Computed values

Formula & Symmetry & Case & Theory & Computed band gap [eV] \\
\hline
SiH3I & Pmn21 & on the lattice of SiH3Br & LDA & 2.17 \\